DFT results

formula & space group & case & method & result & observed \\
\hline
hexagonal SrY2BiSe6 & #193 & - & r²SCAN & volume 32.5 Å³ per atom & - \\
D019 TiCo3 & - & (20-21) slab & r²SCAN & surface energy 2.22 J/m² & - \\
tetragonal Al2SnTe & #122 & - & r2SCAN+rVV10 & volume 30.0 Å³ per atom & - \\
monoclinic Sr2Ga3Si4 & #12 & - & r²SCAN & energy of formation -0.34 eV per atom & - \\
ZrSnW2N6 & P1 & - & r2SCAN+rVV10 & net moment 0.00 μB per atom & - \\
orthorhombic CaTiO3 & - & - & DD-r2SCANH & theoretical band gap 4.32 eV & band gap = 3.6 eV (orthorhombic) \\
Ca2(CN2)Cl2 & C2/m & - & r²SCAN & density 2.48 g/cm³; energy above competing phases -21 meV/atom; cohesive energy 5.20 eV/atom & - \\
cubic Tl2Ti2O7 & #227 & - & r2SCAN+U+rVV10 & volume 11.8 Å³ per atom & - \\
orthorhombic SrMg2O3 & #36 & - & r²SCAN & energy of formation -2.85 eV per atom & - \\
triclinic Ga2B3 & #1 & - & r²SCAN & energy of formation 0.06 eV per atom & - \\
wurtzite MgSe & P63mc & - & r²SCAN & density 3.26 g/cm³; energy above competing phases -728 meV/atom; cohesive energy 3.59 eV/atom & MgSe (cubic): density = 4.2 g/cm³; MgSe (phase not stated): cohesive energy = 662 kJ/mol (heats of formation) \\
orthorhombic Sr4CuO5 & #63 & - & r²SCAN & net moment 0.00 μB per atom & - \\